MnGeO4 in P21/c (temperature: 300, grain: 20) was studied in DFT (r2SCAN), where its four-phonon contribution to the total scattering rate of heat-carrying phonons at 300 K (BTE, r2SCAN) equals 2.7 % and its mean free path above which phonons carry half of the heat at 300 K (Boltzmann transport, r²SCAN) equals 80.1 nm.
BiNb3S6 in P6322 (temperature: 300) was studied in DFT (r2SCAN), where its four-phonon contribution to the total scattering rate of heat-carrying phonons at 300 K (BTE, r2SCAN) equals 4.6 % and its mean free path above which phonons carry half of the heat at 300 K (Boltzmann transport, r²SCAN) equals 25.8 nm.
Within DFT (r2SCAN), Sr3Ta2Si2N8 in Pca21 (temperature: 300) is found to have a four-phonon contribution to the total scattering rate of heat-carrying phonons at 300 K (BTE, r2SCAN) of 20.1 % and a mean free path above which phonons carry half of the heat at 300 K (Boltzmann transport, r²SCAN) of 13.6 nm.
Within DFT (r2SCAN), ZnWN2 in P3m1 (temperature: 300) is found to have a four-phonon contribution to the total scattering rate of heat-carrying phonons at 300 K (BTE, r2SCAN) of 9.2 % and a mean free path above which phonons carry half of the heat at 300 K (Boltzmann transport, r²SCAN) of 41.4 nm.
Within DFT (r2SCAN), Mn2GaGe2N5 in C222 (temperature: 300) is found to have a four-phonon contribution to the total scattering rate of heat-carrying phonons at 300 K (BTE, r2SCAN) of 5.4 % and a mean free path above which phonons carry half of the heat at 300 K (Boltzmann transport, r²SCAN) of 250.8 nm.
Within r²SCAN+rVV10, Ag2Ti2O2(AsO4)(PO4) in Pna21 (temperature: 300) is found to have a four-phonon contribution to the total scattering rate of heat-carrying phonons at 300 K (BTE, r2SCAN) of 14.7 % and a mean free path above which phonons carry half of the heat at 300 K (Boltzmann transport, r²SCAN) of 1.0 nm.
ZnCoS2 in R3m (temperature: 300) was studied in r²SCAN+rVV10, where its four-phonon contribution to the total scattering rate of heat-carrying phonons at 300 K (BTE, r2SCAN) equals 21.8 % and its mean free path above which phonons carry half of the heat at 300 K (Boltzmann transport, r²SCAN) equals 408.1 nm.
CdTeO3 in Pbca (temperature: 300) was studied in DFT (r2SCAN), where its four-phonon contribution to the total scattering rate of heat-carrying phonons at 300 K (BTE, r2SCAN) equals 13.5 % and its mean free path above which phonons carry half of the heat at 300 K (Boltzmann transport, r²SCAN) equals 30.5 nm.
Within DFT (r2SCAN), Gd2Si2O7 in C2/m (temperature: 300) is found to have a four-phonon contribution to the total scattering rate of heat-carrying phonons at 300 K (BTE, r2SCAN) of 16.3 % and a mean free path above which phonons carry half of the heat at 300 K (Boltzmann transport, r²SCAN) of 32.0 nm.
Within DFT (r2SCAN), YTaRu4Sn2 in I41/amd (temperature: 300) is found to have a four-phonon contribution to the total scattering rate of heat-carrying phonons at 300 K (BTE, r2SCAN) of 5.0 %, a mean free path above which phonons carry half of the heat at 300 K (Boltzmann transport, r²SCAN) of 35.8 nm and a r2SCAN isotope effect P = (κ_pure − κ_nat)/κ_nat on the lattice thermal conductivity at 300 K of 8.5 %.
WSiP3 in P-3m1 (temperature: 300) was studied in r²SCAN+rVV10, where its four-phonon contribution to the total scattering rate of heat-carrying phonons at 300 K (BTE, r2SCAN) equals 6.0 % and its mean free path above which phonons carry half of the heat at 300 K (Boltzmann transport, r²SCAN) equals 178.8 nm.
Within DFT (r2SCAN), GeSiB38As38 in P3 (temperature: 300) is found to have a four-phonon contribution to the total scattering rate of heat-carrying phonons at 300 K (BTE, r2SCAN) of 15.1 % and a mean free path above which phonons carry half of the heat at 300 K (Boltzmann transport, r²SCAN) of 535.0 nm.